[HSE06+D3] SbSeCl in R-3m, sheet, 3 layers (remark: doubtful): CBM depth below vacuum = 5.22 eV